r2SCAN run on niobium phosphide in I41md, free-standing 0.67 nm thick (100) film, 4 atomic layers thick, top surface covered by an ordered oxygen overlayer at 2.6 atoms nm⁻² (remark: not checked against measurements; magnetic here, unlike the bulk, perhaps spuriously) finished: adsorption energy per O atom (against ½ O2, negative if bound, without zero-point energy) = -5.28 eV